Simulation summary

At the r2SCAN level, an In atom (with a share of the trapped electrons; neighbours O at 2.09, 2.15 and 2.18 Å; nearest metal Zn at 2.79 Å; 1.62 Å from the defect) at an O vacancy (charge 0; the missing O was bonded to 1 In, 1 Ga and 1 Zn; nearest metals In at 1.6 Å, Ga at 1.7 Å, Zn at 1.8 Å, In at 3.7 Å and Zn at 4.0 Å) in InGaZnO<sub>4</sub> in a low-density amorphous state at 4.75 g/cm³ (remark: a learned potential made the glass) shows a sphere-projected s population difference for the same atom (defective minus defect-free) of 0.13.